Calculated properties

Formula	System	Functional	Remark	q_O (IAO, ground state) [e]
HfO2 on Al2O3 (both amorphous)	O atom (bonded to 2 Al at 1.75 to 1.76 Å and 1 Hf at 2.11 Å; 2.4 Å from the defect's centre; 0.9 Å into the amorphous Al2O3 from the interface) at interstitial H (charge -1; 0.1 Å into the amorphous HfO2 from the interface) in a stack	HSE	one small model of the interface; includes a wider rearrangement of the stack	-0.85
SiO2 on Si3N4	added O atom (bonded to 2 Si at 1.60 to 1.62 Å with an angle of 125°; 0.7 Å into the amorphous SiO2 from the interface) at a Si dangling bond (backed by two N and one O) with added O (charge -1; 0.1 Å into the amorphous Si3N4 from the interface) in a stack	HSE	one small model of the interface; a lower structure may be missing	-0.92
La2O3 on HfO2 (both amorphous)	O atom (bonded to 4 La at 2.37 to 2.52 Å; 2.7 Å from the defect's centre; 3.1 Å into the amorphous La2O3 from the interface) at an O vacancy (charge +1; spin moment 1 μB; 3.5 Å into the amorphous La2O3 from the interface) in a stack	HSE	one small model of the interface	-0.71
HfO2/SiO2 bilayer on (001)-oriented Si0.75Ge0.25 epitaxially strained to the Si lattice	O atom (bonded to 2 Si at 1.61 to 1.62 Å with an angle of 152°; 3.0 Å from the defect's centre; 2.4 Å into the amorphous SiO2 from the Si0.75Ge0.25/SiO2 interface at the channel's upper face) at a Si dangling bond (backed by one Ge, one O and one Si) with added S (charge -1; 0.2 Å into the Si0.75Ge0.25 from the Si0.75Ge0.25/SiO2 interface at the channel's upper face) in a stack	HSE	one small model of the interface; the alloy is an ordered stand-in	-0.92